Compound  System  Method  Remark  Formation energy of the substitutional atom, bulk Nb and Ta references [eV]
Nb on Ta's site in amorphous Ta2N  mean over sites  r²SCAN  not checked against measurements; a learned potential made the glass  -0.09